Calculated properties

Ag4Zn3 [I4/mmm], (100) surface, 7.6 Å film / r2SCAN / E_surf: 1.10 J m-2
LaRhGa [P4/nmm], (100) surface, 6.4 Å film / WC (remark: doubtful: it includes the strain energy of another functional's geometry) / E_surf: 1.19 J m-2
Sb4Se3Te3 [Immm], (010) surface, 12.1 Å film / HISS (remark: doubtful: it includes the strain energy of another functional's geometry) / E_surf: 0.01 J m-2
Sr4AuGa [P4/mmm], (110) surface, 10.9 Å film / PET-OMat-S (machine-learned potential) / E_surf: 0.34 J m-2
tetragonal intermetallic TaRhAl2 [P4/mmm], (110) surface plane, 8.3 Å thin film / PBEsol / E_surf: 2.21 J m-2
tetragonal intermetallic ScPt2In [P4/mmm], (110) surface plane, 7.3 Å thin film / LDA (remark: doubtful: it includes the strain energy of another functional's geometry) / E_surf: 1.27 J m-2
rhombohedral Ba2Pd6AlSb (barium palladium aluminum antimonide) [R-3m], (11-20) surface plane, 10.3 Å thin film / HISS (remark: doubtful: it includes the strain energy of another functional's geometry) / E_surf: 0.84 J m-2
tetragonal Pd7AlGe2 (palladium aluminum germanide) [I4/mmm], (100) surface plane, 6.0 Å thin film / r²SCAN+D3(BJ)-ATM / E_surf: 1.60 J m-2
LiLaGe2 [Pnma], (001) surface, 16.2 Å film / MACE-MPA-0 (machine-learned potential) / E_surf: 0.91 J m-2
hexagonal Ti6InSb2 (titanium indium antimonide) [P-62m], (10-10) surface plane, 6.3 Å thin film / MACE-MPA-0 (machine-learned potential) / E_surf: 1.33 J m-2
Ti2AlC [R3m], (11-20) surface, 4.5 Å film / LDA (remark: doubtful: it includes the strain energy of another functional's geometry) / E_surf: 2.75 J m-2
tetragonal ZrNiGeAs [P4/nmm], (100) surface plane, 7.4 Å thin film / r2SCAN / E_surf: 1.57 J m-2
tetragonal intermetallic Ta8Rh [I4/mmm], (110) surface plane, 13.6 Å thin film / PET-OMat-S (machine-learned potential) / E_surf: 2.56 J m-2
Y3ZnGa2 [P4/mmm], (110) surface, 7.4 Å film / HSE06 (remark: doubtful: it includes the strain energy of another functional's geometry) / E_surf: 1.14 J m-2
tetragonal intermetallic Co2Cu5 [I4/mmm], (101) surface plane, 10.0 Å thin film / MEAM (force field) / E_surf: 1.59 J m-2
trigonal MgBeZnTe3 (magnesium beryllium zinc telluride) [P3m1], (11-20) surface plane, 4.2 Å thin film / HISS+SOC (remark: doubtful: it includes the strain energy of another functional's geometry) / E_surf: 0.24 J m-2
tetragonal intermetallic TiNiAl2 [P4/mmm], (110) surface plane, 10.0 Å thin film / r2SCAN (remark: doubtful: it includes the strain energy of another functional's geometry) / E_surf: 1.90 J m-2
hexagonal intermetallic CaPt2 [P63/mmc], (10-10) surface plane, 9.3 Å thin film / HSE06 (remark: doubtful: it includes the strain energy of another functional's geometry) / E_surf: 1.33 J m-2
orthorhombic intermetallic AgCuNiSn [Ama2], (010) surface plane, 4.5 Å thin film / SevenNet-l3i5 (machine-learned potential) / E_surf: 0.73 J m-2
orthorhombic Pb5S2Se3 [Immm], (100) surface plane, 8.5 Å thin film / HSEsol (remark: doubtful: it includes the strain energy of another functional's geometry) / E_surf: 0.33 J m-2
tetragonal intermetallic Ta5Nb2 [I4/mmm], (101) surface plane, 9.7 Å thin film / r²SCAN+SOC (remark: doubtful: it includes the strain energy of another functional's geometry) / E_surf: 2.71 J m-2
Pb2CdSTe2 [P-3m1], (10-10) surface, 11.3 Å film / HSE06 / E_surf: 0.31 J m-2
monoclinic Ag2Te2Se [C2/m], (010) surface plane, 8.2 Å thin film / LDA (remark: doubtful: it includes the strain energy of another functional's geometry) / E_surf: 0.58 J m-2
tetragonal intermetallic Pd2In3 [P4/mbm], (100) surface plane, 10.9 Å thin film / r2SCAN / E_surf: 0.88 J m-2
hexagonal InAu2Sb (indium gold antimonide) [P-6m2], (11-20) surface plane, 6.5 Å thin film / LDA (remark: doubtful: it includes the strain energy of another functional's geometry) / E_surf: 0.99 J m-2
hexagonal NbPtGe (niobium platinum germanide) [P-6m2], (11-20) surface plane, 8.6 Å thin film / LDA (remark: doubtful: it includes the strain energy of another functional's geometry) / E_surf: 1.86 J m-2
orthorhombic InNiO3 (indium nickel oxide) [Pnma], (001) surface plane, 5.1 Å thin film / PBEsol / E_surf: 1.20 J m-2
orthorhombic Mg2CuNiGe2 (magnesium copper nickel germanide) [Ibam], (010) surface plane, 6.2 Å thin film / PBEsol / E_surf: 0.91 J m-2
rock-salt ZnO [Fm-3m], (110) surface, 4.5 Å film / MACE-MPA-0 (machine-learned potential) / E_surf: 1.56 J m-2
HgZn4Se2Te3 [R3m], (11-20) surface, 8.5 Å film / r²SCAN+SOC (remark: doubtful: it includes the strain energy of another functional's geometry) / E_surf: 0.22 J m-2
LaHfNbN3 [P21/m], (100) surface, 5.6 Å film / HSE06 (remark: doubtful: it includes the strain energy of another functional's geometry) / E_surf: 1.95 J m-2
monoclinic FeAs4 (iron arsenide) [C2/m], (110) surface plane, 10.5 Å thin film / PBEsol / E_surf: 1.43 J m-2